rev-vdW-DF2//r²SCAN+rVV10 gives initially clean amorphous HfO<sub>2</sub> after adsorption of 5.0 HBr/nm² (1.20 nm² cell) (remark: a rebuilt layer, which a real surface needn't reach; one patch of a glass that a learned potential made) a shift of the vacuum level from the unmodified surface, relative to the potential deep in the slab of 0.77 eV.
r²SCAN+rVV10 gives Si(111), with one H on each top Si atom, after adsorbing 3.5 HF per nm² (1.15 nm² cell) (remark: a rebuilt layer, which a real surface needn't reach; this method missed its lab check on level shifts) a shift of the vacuum level from the unmodified surface, relative to the potential deep in the slab of 0.48 eV.
HSE06//r²SCAN+rVV10 predicts that initially clean amorphous Al<sub>2</sub>O<sub>3</sub> after adsorption of 9.9 HF/nm² (1.11 nm² cell) (remark: a rebuilt layer, which a real surface needn't reach; one patch of a glass that a learned potential made; the slab may be too thin) has a shift of the vacuum level from the unmodified surface, relative to the potential deep in the slab of 0.13 eV.
r²SCAN+rVV10 predicts that rearranged OH-terminated amorphous SiO<sub>2</sub> after adsorption of 0.7 HCl/nm² (1.45 nm² cell) (remark: one patch of a glass that a learned potential made) has a shift of the vacuum level from the unmodified surface, relative to the potential deep in the slab of 0.28 eV.
HSE06//r²SCAN+rVV10 predicts that a rearranged form of bare β-Si3N4(0001), after replacing 2 N by 3 O at 5.3 places per nm² (1.50 nm² cell) (remark: a rebuilt layer, which a real surface needn't reach; the slab may be too thin) has a shift of the vacuum level from the unmodified surface, relative to the potential deep in the slab of 1.25 eV.
RPBE//r²SCAN+rVV10 gives AlN(10-10), with one OH on each top Al and one H on each top N, after replacing 6.5 OH per nm² by Cl (0.93 nm² cell) (remark: the starting surface has a lower form) a shift of the vacuum level from the unmodified surface, relative to the potential deep in the slab of 1.52 eV.